Q: What does r²SCAN give for Sr2RhGa2 (space group C2/m)?
A: The average Sr Bader charge is 1.29 e, the average Rh Bader charge is -1.31 e and the average Ga Bader charge is -0.64 e.

Task: estimate the r²SCAN result for BaYSi₂ (space group Cmcm).
Answer: electric field gradient V_zz at Si 2.34 ×10²¹ V/m² and asymmetry parameter η of the Si EFG tensor 0.66